Simulation summary

Task: estimate the r²SCAN+rVV10 result for BaSbTe<sub>3</sub>F [P4/nmm].
Answer: total magnetic moment per atom 0.0 Bohr magnetons per atom